{"formula": "Rb2Po5", "sg": "C2/m", "xc": "r²SCAN+rVV10", "minimum Po–Po interatomic distance [Å]": 3.08, "shortest Rb–Po distance [Å]": 3.79}